Calculations on a neutral V(Mo) center in TaMoC2 (P-3m1) (36-atom cell) with r2SCAN yield a near-Fermi-level density of states (DOS, window half-width ≈ 0.4 eV) of 0.555 states/eV per atom.

With r2SCAN, we obtain for BaLaCuO4 (I4mm) a near-Fermi-level density of states (DOS, window half-width ≈ 0.4 eV) of 0.262 states/eV per atom.

With r2SCAN, we obtain for a neutral Al(i) center in Al7P2As3Sb2 (R3m) (56-atom cell, from the pure elements) a formation enthalpy of 3.36 eV.

With optB88-vdW, we obtain for Rh2Pt4In5Sn3 (Pm) a near-Fermi-level density of states (DOS, window half-width ≈ 0.4 eV) of 0.464 states/eV per atom.

Calculations on a Cu(Fe) center in WFeCo2 (P4/mmm) (1 in 8) with r2SCAN yield a substitutional energy of 0.25 eV.

With HSE06, we obtain for a Zn(Pt) center (site 3 of 3) in Y2Pt3Pd3 (Pmmm) (1 in 12) a near-Fermi-level density of states (DOS, window half-width ≈ 0.4 eV) of 0.313 states/eV per atom.

With SG4, we obtain for a Ti(Nb) center in niobium monosulfide (P-3m1) (1 in 18) a substitutional energy of -1.02 eV.

Calculations on the (11-20) surface of Ca3SeC3 (P-6m2) (10.1 Å film) with TASK yield an E_vac − E_VBM of 2.98 eV.

Calculations on a P(C) center (next to 3 Ti and 3 Zr) in Zr2Ti2VC5 (R-3m) (1 in 20) with LDA yield a near-Fermi-level density of states (DOS, window half-width ≈ 0.4 eV) of 0.284 states/eV per atom.

With BEEF-vdW, we obtain for a (10-10)-oriented ScNiSn surface (P-62m) (6.2 Å film) a near-Fermi-level density of states (DOS, window half-width ≈ 0.2 eV) of 0.739 states/eV per atom.

With HSE12s, we obtain for the (110) surface of Zr2TiNb2N5 (I4mm) (6.6 Å film) a theoretical band gap of 0.00 eV.

With HSE06, we obtain for the (10-11) surface of Rh3Sn4 (R-3m) (7.0 Å film) (remark: doubtful: it includes the strain energy of another functional's geometry) a specific surface energy of 0.90 J/m2.

Calculations on a Cl(O) center (5-fold site) in Rb2Sb2Al2O7 (P-3m1) (1 in 14) with optB86b-vdW yield a total magnetic moment per cell of 1 μ_B and a largest local magnetic moment (spin contribution) of 0.284 μ_B.

Calculations on W5S7Se3 (Cm) with r2SCAN+D3(BJ) (remark: doubtful) yield an electron band mass of 0.56 mₑ.

Calculations on an As(Se) center in HfZr2S4Se2 (P-3m1) (1 in 8) with rVV10 (remark: doubtful: the moment doesn't fit the electron count, so bands are partly filled on this k-mesh) yield a total magnetic moment per cell of 0.734 μ_B and a largest local magnetic moment (spin contribution) of 0.195 μ_B.

Calculations on a two-dimensional (2D) nanosheet of Hf3S2SeTe3 (P31m) (3 layers) with r2SCAN+D3(BJ) yield a cleavage energy of 0.35 J/m2.